Calculated properties

- Ru(Me-amd)(CO)2 adsorbed on Ru(10-15) precovered with 23.6 B per nm², 1.69 nm² cell, Me-amd: N,N'-dimethylacetamidinate: RPBE//rev-vdW-DF2 (remark: the same calculation in rev-vdW-DF2 missed its lab check on clean surfaces; the search may have missed a lower arrangement of the layer) formation energy with Ru(s), CH4(g), NH3(g), H2O(g) and H2(g) as reference species 7.32 eV
- SiHCl2 adsorbed on Ni-terminated δ-Ni2Si(100) (axes b < a < c) precovered with 22.9 Ni per nm², in-plane cell area 1.05 nm²: r²SCAN+rVV10//rev-vdW-DF2 (remark: the same calculation in rev-vdW-DF2 missed its lab check on clean surfaces; may include the slab's own magnetism) ΔE_form with HCl, SiH4 and H2 gases as the energy reference -4.37 eV, change in adsorption energy relative to the clean surface (positive = weaker binding) -0.61 eV
- V_C near the interface of SiO2 on the polar faces of 4H-SiC, model 3, 3.8 Å into the 4H-SiC from interface 1, the Si face, (0001), of 4H-SiC against SiO2, at a site bonded to 4 Si, Fermi level at the VBM of 4H-SiC, against graphite: DFT (r2SCAN) (remark: one site in one model; not checked against measurements) E^f (q = +2) 2.54 eV, E^f (q = +1) 3.40 eV, E^f (q = 0) 4.54 eV, E^f (q = -1) 6.74 eV, E^f (q = -2) 9.08 eV
- AlHI adsorbed on Al/Cu-terminated θ-CuAl2(101): optB88-vdW//rev-vdW-DF2 (remark: the same calculation in rev-vdW-DF2 missed its lab check) formation energy relative to Al(s) and HI(g) -1.70 eV
- SiIN(C(CH3)(NCH(CH3)2))(CH(CH3)2) adsorbed on the mixed Co/Si termination of CoSi2(110): r²SCAN+rVV10//rev-vdW-DF2 (remark: the same calculation in rev-vdW-DF2 missed its lab check) formation energy relative to CH4(g), NH3(g), SiH4(g), HI(g) and H2(g) 4.61 eV
- TaH3(cyclo[CCHCHCHCH])Cp adsorbed on N-terminated ε-TaN(10-11): optB88-vdW//rev-vdW-DF2 (remark: the same calculation in rev-vdW-DF2 missed its lab check; an adsorbate's ring lies on the surface, and has nearly left its metal) formation energy, ΔE_form, using solid Ta, CH4 gas and H2 gas as references 5.74 eV
- SiH2I on tetragonal WSi2(112), Si-terminated, precovered with N(CH3)2 (4.0 nm⁻²), in-plane cell area 1.24 nm²: rev-vdW-DF2 (remark: this method missed its lab check on clean surfaces) ΔE_form with SiH4, HI and H2 gases as the energy reference -1.22 eV
- HCOO adsorbed on the (211) surface of iridium precovered with 1.6 hfac per nm², 1.82 nm² cell, hfac: hexafluoroacetylacetonate: r²SCAN+rVV10//rev-vdW-DF2 (remark: the same calculation in rev-vdW-DF2 missed its lab check on clean surfaces) ΔE_form with H2O, CH4 and H2 gases as the energy reference 0.41 eV
- O interstitial near the m-HfO2(001)/a-SiO2 interface, 2.2 Å into the monoclinic HfO2 from interface 1, bonded to 2 Hf + 1 O at charge +2, bonded to 2 Hf + 1 Si at charge -2, Fermi level at the VBM of monoclinic HfO2, against O2 molecules: DFT (r2SCAN) (remark: one site in one model; the defect moves or rebonds away from this site; not checked against measurements) E^f (q = 0) 1.21 eV
- H interstitial close to the Ge(001)/Al2O3 interface, 0.2 Å into the Ge from interface 1, the upper (001) face of Ge against Al2O3, bonded to 1 O at charge +1, bonded to 1 Ge at charge -1, Fermi level at the VBM of Ge, against H2 molecules: HISS (remark: one site in one model; not checked against measurements) E^f (q = -1) 0.72 eV
- Ga vacancy near the interface of SiO2 on the polar faces of Al0.25Ga0.75N, 5.8 Å into the Al0.25Ga0.75N from interface 1, the metal face, (0001), of Al0.25Ga0.75N against SiO2, at a site bonded to 4 N, Fermi level at the VBM of Al0.25Ga0.75N, against α-Ga: HISS (remark: one site in one model; the defect moves or rebonds away from this site; includes a wider rearrangement of the stack; not converged with the cell's size; an unsure charge correction; a hybrid's energy for a metal is a doubtful reference; not checked against measurements) E^f (q = +3) 4.26 eV
- CH3C(CH)CH3 on Si-terminated Mo5Si3(110): rev-vdW-DF2 (remark: this method missed its lab check) formation energy ΔE_f with respect to gaseous CH4 and H2 2.64 eV